{"compound": "Zr5Ni4Al", "space_group": "P4/m", "system": "uniaxial strain ∥ [110]: +1.6%", "method": "optPBE-vdW", "calculated band gap [eV]": 0.00}